Simulation summary

With HSE06, we obtain for a lead substitutional on gallium in GaV2C (space group P6_3/mmc) (substitution level 1/8) an energy of substitution of 1.8 eV.

Calculations on Cd substituting for Ni in SrLaNiO4 (space group I4mm) (1 in 5) with HSE06 (remark: doubtful: it includes the strain energy of another functional's geometry) yield an energy of substitution of 2.3 eV.

Calculations on Pb substituting for In (site 6 of 6) in In6P2AsSb3 (space group Pmm2) (1 in 12) with PET-MAD-S 1.6 (machine-learned potential) yield an energy of substitution of 1.1 eV.

Calculations on a silicon substitutional on boron in thallium(I) orthoborate (space group P6_3/m) (substitution level 1/4) with MACE-MPA-0 (machine-learned potential) yield an energy of substitution of 0.4 eV.

Calculations on a magnesium substitutional on indium (site 1 of 5) in In7AgBa2 (space group C222) (substitution level 1/21) with PET-OMat-S (machine-learned potential) yield an energy of substitution of 0.1 eV.

With optB88-vdW, we obtain for a bromine substitutional on selenium (site 2 of 4) in Ta7Se12 (space group C2/m) (substitution level 1/24) (remark: doubtful: it includes the strain energy of another functional's geometry) an energy of substitution of 0.6 eV.

Calculations on a nitrogen substitutional on carbon in PtTi3C2 (space group P6_3/mmc) (substitution level 1/16) with HSE06 yield an energy of substitution of -1.8 eV.

Calculations on As substituting for In (6-fold site) in Pd2In3 (space group P-3m1) (1 in 18) with HSE06 (remark: doubtful: it includes the strain energy of another functional's geometry) yield an energy of substitution of 1.1 eV.

With optB88-vdW, we obtain for an antimony substitutional on platinum (site 2 of 3) in platinous sulfide (space group P4_2/m) (substitution level 1/16) (remark: doubtful: it includes the strain energy of another functional's geometry) an energy of substitution of 1.1 eV.

With PBEsol, we obtain for a cadmium substitutional on gallium (site 2 of 2) in Ga4InTe7 (space group Pmn2_1) (substitution level 1/8) an energy of substitution of 0.2 eV.

With LDA, we obtain for Se substituting for Te (site 2 of 8) in MgCd7Te8 (space group R3m) (1 in 24) (remark: doubtful: it includes the strain energy of another functional's geometry) an energy of substitution of -0.4 eV.

Calculations on a tellurium substitutional on antimony (site 2 of 3) in Ga3In4Sb7 (space group R3) (substitution level 1/14) with BEEF-vdW (remark: doubtful: it includes the strain energy of another functional's geometry) yield an energy of substitution of -0.4 eV.

With PET-OMAD-S (machine-learned potential), we obtain for a silver substitutional on indium in InPt7 (space group Fm-3m) (substitution level 1/4) an energy of substitution of 1.4 eV.

With rev-vdW-DF2, we obtain for N substituting for C in Hf4AuC2S (space group P-6m2) (1 in 8) (remark: doubtful: it includes the strain energy of another functional's geometry) an energy of substitution of -1.6 eV.

With LDA, we obtain for Cs substituting for Rb (6-fold site) in Rb3RhH6 (space group Fm-3m) (1 in 12) (remark: doubtful: it includes the strain energy of another functional's geometry) an energy of substitution of 0.2 eV.

With r2SCAN+D3(BJ)-ATM, we obtain for Sb substituting for W in W2C (space group P-31m) (1 in 18) an energy of substitution of 4.1 eV.

With r2SCAN+rVV10, we obtain for a cesium substitutional on rubidium in vacancy-ordered double perovskite rubidium hexaiodopalladate(IV) (substitution level 1/8) an energy of substitution of -0.3 eV.

Calculations on an arsenic substitutional on phosphorus in monoclinic lithium barium orthophosphate (substitution level 1/6) with optB88-vdW (remark: doubtful: it includes the strain energy of another functional's geometry) yield an energy of substitution of 4.7 eV.

With SevenNet-0+D3(BJ) (machine-learned potential), we obtain for Bi substituting for Sn (site 2 of 2) in Zr2Sn3S10 (space group P-3m1) (1 in 9) an energy of substitution of 1.0 eV.

With PBEsol, we obtain for a fluorine substitutional on oxygen in Zn2CsBO3Cl2 (space group R32) (substitution level 1/12) an energy of substitution of 2.2 eV.

Calculations on Na substituting for K in KNbO3 (space group Amm2) (1 in 6) with PET-OMat-S (machine-learned potential) yield an energy of substitution of 0.2 eV.

Calculations on a gallium substitutional on silicon (site 2 of 5) in SnSi5 (space group Cmc2_1) (substitution level 1/30) with PBEsol yield an energy of substitution of 0.1 eV.

Calculations on As substituting for Se (site 1 of 2) in BeCdSe2 (space group Pmc21) (1 in 16) with PBEsol yield an energy of substitution of 2.1 eV.

With r2SCAN, we obtain for Fe substituting for Ru in Ba3Ru2NiO9 (space group P-3m1) (1 in 4) (remark: not the ground state; doubtful) an energy of substitution of 0.0 eV.